Relaxed structures from a DFT study of the gas-phase protolysis ZrF4 + HBr → ZrBrF3 + HF

They can include metastable forms and fragments. Learned potentials proposed many of the starting structures.

A free molecule (1 Br, 3 F and 1 Zr atoms, singlet), relaxed in ωB97X-D3(BJ):
5
pbc="F F F"
Zr 0.05 -0.069 -0.063
Br -1.116 1.546 1.424
F -1.176 -0.832 -1.283
F 1.412 0.808 -1.038
F 0.831 -1.454 0.959

The products' complex (1 Br, 4 F, 1 H and 1 Zr atoms, singlet), relaxed in ωB97X-D3(BJ):
7
pbc="F F F"
Zr 0.576 -0.301 0.216
F 1.93 -0.683 1.474
F -1.287 0.336 -1.244
F -0.146 -2.013 -0.143
F 1.549 0.446 -1.225
Br -0.877 1.301 1.572
H -1.745 0.913 -0.649
